1. a-SiO2 (4.1 OH/nm²), reaction Hthd → thd* + H* (by O-H scission, opening one of the surface's Si-O bonds; Hthd = 2,2,6,6-tetramethyl-3,5-heptanedione (enol)), simulation cell cross-section 1.45 nm²: rev-vdW-DF2//r²SCAN+rVV10 (remark: r2SCAN+rVV10 missed its lab check on barriers; one patch of a glass that a learned potential made; the slab has a lower form) Ea from the adsorbed state 1.42 eV, ΔETS (vs. separated reactants) 0.26 eV